1. Rb₂TeBr₄ (#139): r2SCAN+SOC calculated smallest direct gap 2.100 eV
2. Cs₄RbCuO₂S (#123): mBEEF calculated smallest direct gap 1.245 eV